{"compound": "amorphous In-Ga-O with In:Ga = 1:5", "system": "O atom (bonded to 1 In and 2 Ga; 2.83 Å from the defect) at interstitial H (charge -1; as H on metal; nearest metals Ga at 1.5 Å, Ga at 2.6 Å, Ga at 2.7 Å, In at 2.8 Å and Ga at 3.1 Å)", "method": "DFT (r2SCAN)", "remark": "not checked against measurements; a learned potential made the glass; usually not the lowest form at this charge; includes a lasting rearrangement of the glass; without the cell's charged background, about 0.2 eV higher per unit of positive charge; with the core hole its sign may differ", "initial-state O 1s core-level binding energy shift relative to the O average in the defect-free film [eV]": -0.26, "initial-state contribution to the O 1s binding energy shift, referenced to the same atom with no defect present [eV]": 0.12}
{"compound": "aqueous-phase scission of the gallium–oxygen bond in Ga(OH)F(H2O)-OGa(OH)2(H2O) (a molecular model for Ga2O3) by H3PO4", "system": "3 added explicit waters, c(etchant) = 1 mol/L, via initial addition of the new group to the metal", "method": "LC-ωPBE-D3(BJ)/SMD//B3LYP-D4", "remark": "this method missed its lab check; the metal has fewer neighbors than in many solids, so may react far more easily than its film; the metal may hold too few waters; ωB97M-V's barriers on metals are below measured ones; forms with a further bridge, which can be much lower, were left out", "overall free-energy barrier ΔG‡ (25 °C, largest climb from the reactants or any earlier minimum) [kJ mol⁻¹]": 53.4, "log₁₀(k_TST/s⁻¹) per bond (25 °C, [etchant] = 1 M)": 3.4}